First-principles data

Crystal; Case; Functional; Remark; Result
Si on Hf's site near the interface of monoclinic HfO2(001) on amorphous SiO2; d = 5.8 Å from interface 1 into the monoclinic HfO₂ layer, site with 7 O nearest neighbours; HSE06; "one site in one model; its depth differs with its charge; this method missed its lab check"; isotropic 17O hyperfine parameter at the most spin-polarized atom in charge state +1 -45.6 MHz
2H-MoSe₂; substitutional K on the Mo site (K_Mo); r²SCAN+rVV10 with HSE06 band edges; "not converged with the cell's size; a charge may not be stable"; "(+/0) CTL above the VBM 0.15 eV; (+/0) CTL below the CBM 1.25 eV"